Computed values

| crystal | case | functional | remark | stable charge with the Fermi level at the VBM of amorphous In3GaZn2O8 [e] | stable charge with the Fermi level at the CBM of amorphous In3GaZn2O8 [e] |
|---|---|---|---|---|---|
| near-interface W_In plus H in an a-Al2O3/a-In3GaZn2O8 stack | 0.3 Å into the amorphous In3GaZn2O8 from interface 1 | HISS | one site in one model; shallow levels aren't counted | 4 | 2 |
| an O vacancy near the interface of amorphous HfO2 on amorphous In3GaZn2O8 | 0.5 Å into the amorphous In3GaZn2O8 from interface 1 | HISS | one site in one model; shallow levels aren't counted; a lower structure may be missing | 2 | 0.00 |